{"formula": "ZrNiBi", "sg": "Cmcm, orthorhombic", "xc": "HSE06+D3(BJ)", "calculated energy band gap [eV]": 0.00}
{"formula": "Zr2NiS4(010) surface", "sg": "Cm, monoclinic", "case": "slab thickness = 5.5 Å", "xc": "DFT-r2SCAN", "calculated energy band gap [eV]": 0.25}
{"formula": "CrAu3", "sg": "I4/mmm, tetragonal", "case": "neutral V_Cr defect, Au-rich limit, 32-atom supercell", "xc": "DFT-r2SCAN", "formation energy [eV]": 0.39}
{"formula": "MnNi3Se6", "sg": "R-3, rhombohedral", "xc": "DFT-HSE06", "remark": "doubtful", "calculated energy band gap [eV]": 0.00}
{"formula": "MgScNi", "sg": "Cmcm, orthorhombic", "xc": "HSEsol", "density of states N(E) averaged over approximately E_F ± 0.2 eV [states/eV per atom]": 0.495}
{"formula": "VPd2Ag(110) surface", "sg": "P4/mmm, tetragonal", "case": "slab thickness = 9.8 Å", "xc": "DFT-PBEsol", "calculated energy band gap [eV]": 0.00}
{"formula": "Ag4CuAuV2Te8", "sg": "I-4m2, tetragonal", "xc": "PET-OMat-S (machine-learned potential)", "ΔE_f [eV atom⁻¹]": -0.19}
{"formula": "MoPt3Pd3(0001) surface", "sg": "P63/m, hexagonal", "case": "slab thickness = 9.0 Å", "xc": "vdW-DF-cx", "calculated energy band gap [eV]": 0.00}
{"formula": "CrMnAl2", "case": "(110) film, ca. 10 Å thick, outermost aluminum exchanged for indium", "xc": "DFT-PBEsol", "magnetic moment [μ_B/atom]": 0.02}
{"formula": "LaNb2Al4", "sg": "I4/mmm, tetragonal", "case": "neutral V_Nb defect, 28-atom host supercell", "xc": "DFT-HSE06", "density of states N(E) averaged over approximately E_F ± 0.4 eV [states/eV per atom]": 0.519}
{"formula": "PdAu6In2", "sg": "C2/m", "case": "(010) surface, 8.2 Å film", "xc": "optB88-vdW", "remark": "doubtful", "density of states N(E) averaged over approximately E_F ± 0.2 eV [states/eV per atom]": 0.312}
{"formula": "YMnC2", "sg": "P63/mmc", "case": "Ge substituting for C, 1 in 16", "xc": "DFT-PBEsol", "lattice parameter a [Å]": 3.397, "c lattice constant [Å]": 9.542, "average distance from the dopant site to its nearest neighbor [Å]": 1.882, "volumetric strain based on volume per atom [%]": 3.970}
{"formula": "CaV3O8(110) surface", "sg": "C2/m, monoclinic", "case": "slab thickness = 14.0 Å", "xc": "DFT-PBEsol", "magnetic moment [μ_B/atom]": 0.08}
{"formula": "CaGe2", "case": "(11-20) film, about 10 Å thick", "xc": "MS-PBEl", "density of states N(E) averaged over approximately E_F ± 0.2 eV [states/eV per atom]": 0.540}
{"formula": "Cu3SbS4", "sg": "Pmn21", "case": "Ga substituting for Cu (site 2 of 2), 1 in 12", "xc": "DFT (LDA)", "remark": "doubtful: the average over energy may be far from the value at the Fermi level itself, and can even change the other way", "density of states N(E) averaged over approximately E_F ± 0.4 eV [states/eV per atom]": 0.336}
{"formula": "Ti3Fe8Al", "sg": "P3m1", "case": "Ta substituting for Ti (next to 1 Al, 12 Fe and 3 Ti), 1 in 9", "xc": "optPBE-vdW", "remark": "doubtful", "density of states N(E) averaged over approximately E_F ± 0.4 eV [states/eV per atom]": 1.035, "spin polarization near the Fermi level [%]": -3.96, "total magnetization of the cell [μB]": 33.26, "maximum spin magnetic moment on a single atom [μB]": 1.722}
{"formula": "CoNiCu4(010) surface", "sg": "Cm, monoclinic", "case": "slab thickness = 3.7 Å", "xc": "MACE-MPA-0 (machine-learned potential)", "surface energy [J/m²]": 1.72}
{"formula": "Hf5Zn", "sg": "P4/mmm", "case": "(110) surface, 6.7 Å film", "xc": "HSE03", "E_vac − E_F [eV]": 4.13}
{"formula": "FeCoNi4(110) surface", "sg": "Pmm2, orthorhombic", "case": "slab thickness = 6.0 Å", "xc": "DFT-r2SCAN", "density of states N(E) averaged over approximately E_F ± 0.2 eV [states/eV per atom]": 0.866, "maximum spin magnetic moment on a single atom [μB]": 3.190}
{"formula": "MoPt4", "sg": "I4/m, tetragonal", "xc": "DFT-PBEsol", "ΔE_f [eV atom⁻¹]": -0.29}
{"formula": "Sr2Y2Au2SeS5", "sg": "Pm, monoclinic", "xc": "SOGGA11", "SrYAuSe3–SrYAuS3 mixing energy (P21/m endmembers as reference) [meV atom⁻¹]": 11.95}
{"formula": "Sn4GeSi7", "sg": "Cm, monoclinic", "case": "neutral V_Si defect (site 2 of 7), 36-atom host supercell", "xc": "DFT-r2SCAN", "density of states N(E) averaged over approximately E_F ± 0.4 eV [states/eV per atom]": 0.155}
{"formula": "TaNiSi", "sg": "P-62m, hexagonal", "case": "As_Si defect (next to 3 Ni and 6 Ta), with 16.7% arsenic", "xc": "DFT-r2SCAN", "lattice parameter a [Å]": 6.157, "c lattice constant [Å]": 3.686, "average distance from the dopant site to its 9 nearest neighbors [Å]": 2.569, "volumetric strain based on volume per atom [%]": 0.858}
{"formula": "Na2Sb2Se3S", "sg": "Pm, monoclinic", "xc": "DFT-HSE06", "strong-absorption onset (α = 10 μm⁻¹) [eV]": 2.178, "R(589 nm) [%]": 34.74, "RI at 589 nm": 3.833, "Im(ñ) at 589 nm": 0.366, "RI at 193 nm": 1.217, "Im(ñ) at 193 nm": 2.171}